Calculated properties

formula; symmetry; case; theory; remark; result
ordered Ta1.5Nb1.5Pt; R32; neutral Nb vacancy (V_{Nb}), 32-atom cell, μ_i = μ_i(pure element); HSE06; doubtful: it includes the strain energy of another functional's geometry; formation energy 2.61 eV
Ti3Ru2Cu; P4/mmm; neutral Ti on the Ru site (Ti_{Ru}), 24-atom simulation cell; r2SCAN; -; "average outward displacement of the defect's nearest neighbors 0.025 Å; largest atomic shift in the host crystal 0.072 Å"
MgNi2O4; Cmcm; -; BLYP; -; "near-Fermi-level density of states (DOS, window half-width ≈ 0.4 eV) 0.417 states/eV per atom; electron spin polarization in an energy window around E_F 10.68 %; maximum site-projected spin moment 0.769 μB"
sulphotsumoite (Bi3Te2S); -; Si dopant on a Bi site (Si_{Bi}) (next to 3 Bi), substituted fraction x = 1/18; HSE06+D3(BJ); -; computed gap between the highest occupied and lowest unoccupied levels 0.000 eV